Calculated properties

With r²SCAN+rVV10, we obtain for Ga2SnI4 in C2/m an E_f of -0.39 eV/atom.

Calculations on LiAsTe2 in Cc with r2SCAN meta-GGA yield an ion-clamped dielectric constant (r²SCAN) of 18.98.

With rev-vdW-DF2, we obtain for Ga3AlSe4 in P3m1 an E_f of -0.61 eV/atom.

With r2SCAN meta-GGA, we obtain for K3Pb3BiO6 in R3 a theoretical density of 5.68 g/cc, an energy relative to competing phases of 74 meV per atom and a cohesion energy of 3.68 eV/atom.

With PBEsol, at 300 K with vibrations, we obtain for Ca3Au3SnAs2 in P-62m a finite-temperature volume V at room temperature (DFT-PBEsol, vibrations included) of 21.68 A^3/atom.

With r2SCAN meta-GGA, we obtain for Li2Hg3PbBi4 in P4/mmm a computed band gap of 0.00 eV.

With r²SCAN+rVV10 with independent particles and HSE06's gap, we obtain for Na4Te3 in R-3m an ε∞ (IPA) of 6.20, a variation of the optical absorption onset with polarisation of 0.37 eV, a maximum theoretical power conversion efficiency (PCE) of a solar absorber layer 500 nm thick of 18.7 % and an α(589 nm) of 2.16 per μm.

Calculations on Lu2HgO2Br4 in C2/m with r2SCAN meta-GGA yield an E_f of -2.26 eV/atom.

Calculations on CsSn5 in P6/mmm (wavelength: 633, thickness: 10) with DFT (PBEsol) yield a b* value of -2, a CIELAB chroma of 3, a solar absorptance αs (flat surface) of 31 %, a light transmittance τv of a layer of thickness 10 nm under daylight illumination of 40 %, a width of the hyperbolic energy window of 1.83 eV and a reflectance difference between polarizations at 633 nm of 47 points.

Calculations on SrY3Pd4 in Im-3m (wavelength: 633, thickness: 10) with DFT (PBEsol) yield a b* value of 11, a CIELAB chroma of 12, a solar absorptance αs (flat surface) of 42 %, a light transmittance τv of a layer of thickness 10 nm under daylight illumination of 45 %, a width of the hyperbolic energy window of 0.00 eV and a reflectance difference between polarizations at 633 nm of 0 points.

With r2SCAN meta-GGA, we obtain for SrUO4 in Cmmm an energy relative to competing phases of 92 meV per atom.

With r2SCAN meta-GGA, we obtain for SrLuPd in P-62m a solar absorptance αs (flat surface) of 45 %, a quasi-static Q_LSPR (−ε1/ε2) at 633 nm of 0.39, a R at 633 nm of 57 % and a light transmittance τv of a layer of thickness 10 nm under daylight illumination of 38 %.

Calculations on Li2IrF in R-3m with r2SCAN meta-GGA yield an E_f of -1.67 eV/atom.

Calculations on ZrTiCl4 in P-6m2 with HSE06 hybrid DFT yield a computed band gap of 1.04 eV.

Calculations on LuMn2B6 in Immm with r2SCAN meta-GGA yield a theoretical density of 7.24 g/cc, a cohesion energy of 5.88 eV/atom and a DOS at EF of 0.19 per eV per atom.

Calculations on lead chlorofluoride (PbClF) in Pnma with HSE06 hybrid DFT yield a net magnetic moment μ of 0.00 Bohr magnetons per atom.

With r2SCAN meta-GGA, we obtain for Ni2InSn3 in Fmm2 a theoretical density of 8.78 g/cc, an energy relative to competing phases of 92 meV per atom, a cohesion energy of 3.66 eV/atom and a DOS at EF of 0.38 per eV per atom.

With r2SCAN meta-GGA, we obtain for Mg2ZnF6 in P321 a rigidity modulus of 48 GPa.

Calculations on MoO3·H2O in C2 with r²SCAN+D4 yield a theoretical density of 3.64 g/cc and an energy relative to competing phases of 13 meV per atom. As measured, H2MoO4 (phase not stated) has a density of 3.112 g/cm³.

With r²SCAN+rVV10, we obtain for LuCBr in C2/m a photon-energy span of the optically clear window above the lowest-lying plasmon mode of 0.33 eV, a width of the hyperbolic energy window of 2.24 eV, a CIELAB chroma of 28, a L* of 64, a CIELAB red–green component of -6 and a b* value of 27.

With r2SCAN meta-GGA, we obtain for Pd9In2Sn in P4/mmm an E_f of -0.48 eV/atom.

Calculations on AgInSiSe4 in I-4 with r2SCAN meta-GGA yield an E_f of -0.53 eV/atom.

With optB86b-vdW, we obtain for AuTeI in P2_1/c a computed minimum direct band gap of 0.68 eV. Measurements on it find an optical gap of 0.9 eV (approximate value, spectral reflectance).

With r²SCAN, from the optical spectrum, we obtain for BaTl6 in R-3 a Drude plasma energy ħω_p of 4.56 eV.

Calculations on Na2HgHfO4 in P2/c (temperature: 300) with Boltzmann equation in PET-MAD, on a structure that the potential relaxed and DFT didn't yield a fractional contribution of the wave-like channel to κph at room temperature from the BTE using a machine-learning potential (MLP) of 10 %, a relative weight of the four-phonon channel in the scattering of phonons that carry heat, from MLIP-based Boltzmann transport at room temperature of 7 % and a mean free path above which phonons carry half of the heat at room temperature (Boltzmann transport, machine-learned potential) of 15.8 nm.

With r²SCAN+rVV10, we obtain for NaMoO3 in Pm-3m a volume per atom of 11.5 A^3/atom.

Calculations on Mg3Pt3SnSb2 in Imm2 with r2SCAN meta-GGA yield a smallest eigenvalue of the plasma frequency tensor of 5.33 eV, a solar absorptance αs (flat surface) of 32 %, a quasi-static Q_LSPR (−ε1/ε2) at 633 nm of 2.23, a R at 633 nm of 77 % and a light transmittance τv of a layer of thickness 10 nm under daylight illumination of 74 %.

Calculations on KAgRe2O8 in I-4 with r²SCAN+rVV10 yield a volume per atom of 14.8 A^3/atom.

Calculations on MgZnSbN3 in Cm with HSE06 hybrid DFT yield a computed minimum direct band gap of 1.55 eV.

Calculations on Ag3GeTe4 in I-42m with isotropic Eliashberg theory in PBEsol yield a superconducting critical temperature Tc from the isotropic Eliashberg equations of 0.0 K.

Calculations on LuAcCl6 in P-6 (temperature: 300) with PET-OMat, anharmonic (SCPH), static frequency at 300 K (on a structure that the potential relaxed and DFT didn't) yield a static-limit frequency of the softest q = 0 optical phonon at room temperature from SCPH with a machine-learned force field of 34 1/cm.

Calculations on TlCuZrS3 in Cmcm with HSE06 hybrid DFT yield a computed minimum direct band gap of 1.60 eV, a computed band gap with SOC of 1.57 eV, a theoretical density of 5.75 g/cc and an energy relative to competing phases of -23 meV per atom.